monocalcium dialuminate [#15] by r²SCAN+rVV10 -> net magnetic moment 0.00 μB per atom